Calculated properties

At the r2SCAN, of the electrons alone, at long wavelengths level, Al2TlNaTe4 in No. 97 shows a linear birefringence of 0.105 and a refractive index of 2.873.
According to r2SCAN, of the electrons alone, at long wavelengths, AcOI in P4/nmm has a linear birefringence of 0.080 and a refractive index of 2.079.
According to r2SCAN, of the electrons alone, at long wavelengths, CuK2As in No. 63 has a linear birefringence of 0.514.
According to r2SCAN, of the electrons alone, Pd2TeCl2 in No. 72 has a linear birefringence of 1.377 and a refractive index of 2.949.
According to r2SCAN, of the electrons alone, ScSF in No. 12 has a linear birefringence of 0.374 and a refractive index of 2.204.
According to r2SCAN, of the electrons alone, at long wavelengths, lithium disilicate in No. 37 has a linear birefringence of 0.012 and a refractive index of 1.556. Experimentally, Li2Si2O5 (Ccc2) has a refractive index of 1.547 (low-temperature form, at 589 nm, least principal value).
According to r2SCAN, of the electrons alone, at long wavelengths, SnPb2I2Cl4 in No. 166 has a linear birefringence of 0.161 and a refractive index of 2.219.
According to r2SCAN, of the electrons alone, at long wavelengths, thallium magnesium chloride in No. 221 has a linear birefringence of 0.000 and a refractive index of 1.883.